Compound; Symmetry; Method; Remark; Formation energy [eV/atom]
Pb5Si2C; Cmm2; MS-B86bl; -; 0.5
CsScCdF6; P312; GAM; doubtful: it includes the strain energy of another functional's geometry; -3.2
hafnium lead carbide MAX phase; -; hybrid DFT (HSE06); -; -0.7
AgAuS₄; P2/c, monoclinic; DFT (r2SCAN); -; -0.1
BaCu₂HfTe₄; I222, orthorhombic; PET-OMAD-S (machine-learned potential); -; -0.6
AlCTaZr; P6̄m2, hexagonal; DFT-PBEsol; -; -0.7
Ge2STeSe2; Cm; r2SCAN+D3(BJ); -; -0.2
CdPb₄S₆Sn; P3̄m1, trigonal; DFT (r2SCAN); -; -0.6
ordered Hf₀.₅Zr₀.₅SnS₄; I4̄m2, tetragonal; GAM; -; -0.5
Cu₂InMg₃; P4/mmm, tetragonal; r2SCAN+SOC; -; -0.1
Ti4CuInN2; P-6m2; DFT-PBEsol; -; -1.1
Sn4S7Te; R3m; BLYP; -; -0.2
WPtNi; I4mm; DFT (r2SCAN); -; -0.1
AuInS₂; R3̄m, rhombohedral; hybrid DFT (HSE06); -; -0.5
Mg3Ca; Fm-3m; rSCAN; -; -0.1
In₂Sb₂Yb; P3̄m1, trigonal; DFT-PBEsol; -; -0.3
BaNiZn₂; R3m, rhombohedral; DFT (LDA); doubtful: it includes the strain energy of another functional's geometry; -0.2
Cd5PbSe4Te2; P3m1; DFT (r2SCAN); -; -0.6
BBi₂GaIn₂Sb₂; Pmm2, orthorhombic; PET-OMAD-S (machine-learned potential); -; 0.2
GeI₆Na₂Sr; R3, rhombohedral; PBEsol+D3; -; -1.5
AgLiPtSb; F4̄3m, cubic; hybrid DFT (HSE06); -; -0.5
ordered In₀.₂Al₀.₈Sb; Cm, monoclinic; hybrid DFT (HSE06); -; -0.3
Br₄GaIn₂Na; P2/m, monoclinic; MACE-MPA-0 (machine-learned potential); -; -1.0
AgScSeTe; R3̄m, rhombohedral; hybrid DFT (HSE06); -; -1.1
AlCuGaTa; Pmmm, orthorhombic; DFT (LDA); -; -0.2
As₄BeGe₂Mg; I4̄, tetragonal; DFT (LDA); doubtful: it includes the strain energy of another functional's geometry; -0.2
AgBiOSe; P4/nmm, tetragonal; SevenNet-l3i5+D3(BJ) (machine-learned potential); -; -0.7
Au₅V₃; Amm2, orthorhombic; PET-OMat-S (machine-learned potential); -; 0.1
ordered Cd₀.₂Hg₀.₆Zn₀.₂S; R3m, rhombohedral; DFT (LDA); -; -0.5
Bi₂In₃; P3̄m1, trigonal; MACE-MPA-0 (machine-learned potential); -; 0.0
Sc3HfAl8; P3m1; MACE-MPA-0 (machine-learned potential); -; -0.5
PtRhSi; F4̄3m, cubic; DFT (LDA); -; -0.8